Computed values

- monoclinic CaMgNbN3 [C2]: WC (remark: doubtful: it includes the strain energy of another functional's geometry) ΔH_mix relative to Ca2NbN3 (C2/c) and Mg2NbN3 (C2/c) 59.49 meV/atom